Task: estimate the PBE result for a (11-20)-oriented surface of YGa2 (space group P6/mmm, No. 191) (10.6 Å slab).
Answer: mean distance to the nearest neighbour 2.720 Å, distance between the film's outermost nuclei 9.020 Å and shortest distance between two atoms 2.466 Å

Task: estimate the PBE result for the (100) surface of TiSiO4 (space group Pmn21) (4.2 Å film).
Answer: mean distance to the nearest neighbour 1.715 Å, distance between the film's outermost nuclei 4.807 Å and shortest distance between two atoms 1.537 Å

Q: What does PBEsol give for a (010)-oriented surface of IrPd2 (space group Cmmm, No. 65) (11.6 Å slab)?
A: The mean distance to the nearest neighbour is 2.670 Å, the distance between the film's outermost nuclei is 9.801 Å and the shortest distance between two atoms is 2.638 Å.

Q: What does PBEsol give for the (001) surface of gamma-SnF2 (space group P41212) (10.2 Å film)?
A: The mean distance to the nearest neighbour is 2.102 Å, the distance between the film's outermost nuclei is 8.110 Å and the shortest distance between two atoms is 2.080 Å.

Task: estimate the PBE result for a (110)-oriented surface of MnCoPd2 (space group Pmmm, No. 47) (8.9 Å slab).
Answer: mean distance to the nearest neighbour 2.567 Å, distance between the film's outermost nuclei 6.788 Å and shortest distance between two atoms 2.398 Å

Task: estimate the PBE+D3(BJ) result for a sheet of InGaSeTe (space group R3m) (1 layer).
Answer: mean distance to the nearest neighbour 2.635 Å, height between the outermost atoms 5.241 Å and lattice constant a 4.030 Å

Task: estimate the PBEsol result for a (110)-oriented surface of NbP (niobium monophosphide) (space group I41md, No. 109) (3.5 Å slab).
Answer: mean distance to the nearest neighbour 2.443 Å, distance between the film's outermost nuclei 2.768 Å and shortest distance between two atoms 2.422 Å

Q: What does r2SCAN give for the (110) surface of chalcopyrite BeSnAs2 (space group I-42d) (11.9 Å film)?
A: The mean distance to the nearest neighbour is 2.337 Å, the distance between the film's outermost nuclei is 10.49 Å and the shortest distance between two atoms is 2.213 Å.

Task: estimate the PBEsol result for a (100)-oriented surface of Ag3Sn (space group Pmmn, No. 59) (9.6 Å slab).
Answer: mean distance to the nearest neighbour 2.902 Å, distance between the film's outermost nuclei 7.296 Å and shortest distance between two atoms 2.884 Å

Task: estimate the LDA result for a (11-20)-oriented surface of Ba2PCl (space group R-3m, No. 166) (4.6 Å slab).
Answer: mean distance to the nearest neighbour 2.935 Å, distance between the film's outermost nuclei 2.026 Å and shortest distance between two atoms 2.918 Å

Task: estimate the PBE result for the (11-20) surface of MgSnAs2 (space group R3m) (6.5 Å film).
Answer: mean distance to the nearest neighbour 2.579 Å, distance between the film's outermost nuclei 4.998 Å and shortest distance between two atoms 2.520 Å

Task: estimate the PBEsol result for a (010)-oriented surface of ordered In0.5Ga0.5AlS3 (space group Cm, No. 8) (7.4 Å slab).
Answer: mean distance to the nearest neighbour 2.253 Å, distance between the film's outermost nuclei 6.361 Å and shortest distance between two atoms 2.157 Å

Q: What does PBEsol give for a (100)-oriented surface of MnP-type palladium monosilicide (13.9 Å slab)?
A: The mean distance to the nearest neighbour is 2.414 Å, the distance between the film's outermost nuclei is 12.85 Å and the shortest distance between two atoms is 2.365 Å.

Q: What does PBEsol give for the (10-10) surface of dhcp Pd (space group P63/mmc) (9.5 Å film)?
A: The mean distance to the nearest neighbour is 2.691 Å, the distance between the film's outermost nuclei is 8.060 Å and the shortest distance between two atoms is 2.685 Å.

Task: estimate the PBEsol result for a (10-10)-oriented surface of CoNi2Si6 (space group P-3m1, No. 164) (6.5 Å slab).
Answer: mean distance to the nearest neighbour 2.278 Å, distance between the film's outermost nuclei 5.346 Å and shortest distance between two atoms 2.231 Å

Task: estimate the rev-vdW-DF2 result for a sheet of orthorhombic germanium(II) sulfide (space group Pnma, No. 62) (layer count 4).
Answer: mean distance to the nearest neighbour 2.449 Å, height between the outermost atoms 18.43 Å and mean spacing of the layers 5.270 Å

Q: What does PBEsol give for a (110)-oriented surface of LiMgPdSn-type VFeCoAl (4.0 Å slab)?
A: The mean distance to the nearest neighbour is 2.278 Å, the distance between the film's outermost nuclei is 2.450 Å and the shortest distance between two atoms is 2.190 Å.

Task: estimate the PBEsol result for the (11-20) surface of CdHgSSe (space group R3m) (4.2 Å film).
Answer: mean distance to the nearest neighbour 2.487 Å, distance between the film's outermost nuclei 2.691 Å and shortest distance between two atoms 2.448 Å

Task: estimate the PBEsol result for the (11-20) surface of In2CS (space group R3m) (7.6 Å film).
Answer: mean distance to the nearest neighbour 2.234 Å, distance between the film's outermost nuclei 6.020 Å and shortest distance between two atoms 2.104 Å

Task: estimate the PBEsol result for the (10-10) surface of NiFe (space group R-3m) (4.3 Å film).
Answer: mean distance to the nearest neighbour 2.371 Å, distance between the film's outermost nuclei 3.284 Å and shortest distance between two atoms 2.324 Å

Task: estimate the LDA result for a (110)-oriented surface of CoAgCu (space group I4mm, No. 107) (5.5 Å slab).
Answer: mean distance to the nearest neighbour 2.454 Å, distance between the film's outermost nuclei 4.036 Å and shortest distance between two atoms 2.328 Å

Task: estimate the PBE result for a (010)-oriented surface of AgAlSeTe (space group Cc, No. 9) (13.2 Å slab).
Answer: mean distance to the nearest neighbour 2.540 Å, distance between the film's outermost nuclei 12.23 Å and shortest distance between two atoms 2.403 Å

Task: estimate the PBE result for a (11-20)-oriented surface of HfVN2 (space group P-6m2, No. 187) (5.9 Å slab).
Answer: mean distance to the nearest neighbour 1.998 Å, distance between the film's outermost nuclei 4.582 Å and shortest distance between two atoms 1.886 Å

Task: estimate the PBE result for the (110) surface of CrAu4 (space group I4/m) (9.3 Å film).
Answer: mean distance to the nearest neighbour 2.819 Å, distance between the film's outermost nuclei 8.058 Å and shortest distance between two atoms 2.776 Å

Q: What does PBE give for a (100)-oriented surface of Nb2CTe (space group Imm2, No. 44) (8.0 Å slab)?
A: The mean distance to the nearest neighbour is 2.307 Å, the distance between the film's outermost nuclei is 7.675 Å and the shortest distance between two atoms is 1.978 Å.

Q: What does PBE give for a (110)-oriented surface of Pb2OFCl (space group Cmme, No. 67) (5.3 Å slab)?
A: The mean distance to the nearest neighbour is 2.324 Å, the distance between the film's outermost nuclei is 3.240 Å and the shortest distance between two atoms is 2.143 Å.

Task: estimate the PBE+D3(BJ) result for a sheet of TaWS4 (space group C2/m) (2 layers).
Answer: mean distance to the nearest neighbour 2.424 Å, height between the outermost atoms 9.154 Å and mean spacing of the layers 5.993 Å

Q: What does PBE give for a (110)-oriented surface of zinc-blende indium monoantimonide (7.0 Å slab)?
A: The mean distance to the nearest neighbour is 2.867 Å, the distance between the film's outermost nuclei is 5.230 Å and the shortest distance between two atoms is 2.855 Å.

Q: What does PBE give for a (001)-oriented surface of ordered RuGe0.5Si0.5 (space group P21, No. 4) (14.5 Å slab)?
A: The mean distance to the nearest neighbour is 2.415 Å, the distance between the film's outermost nuclei is 13.57 Å and the shortest distance between two atoms is 2.336 Å.

Q: What does PBEsol give for a (100)-oriented surface of GeSc2SeTe3 (space group Imm2, No. 44) (5.7 Å slab)?
A: The mean distance to the nearest neighbour is 2.665 Å, the distance between the film's outermost nuclei is 3.834 Å and the shortest distance between two atoms is 2.513 Å.

Task: estimate the r2SCAN result for the (110) surface of CsTlClI (space group P4mm) (10.3 Å film).
Answer: mean distance to the nearest neighbour 3.184 Å, distance between the film's outermost nuclei 6.965 Å and shortest distance between two atoms 2.861 Å

Q: What does LDA give for a (10-10)-oriented surface of MgSn2Br6 (space group P-31m, No. 162) (18.2 Å slab)?
A: The mean distance to the nearest neighbour is 2.695 Å, the distance between the film's outermost nuclei is 16.02 Å and the shortest distance between two atoms is 2.539 Å.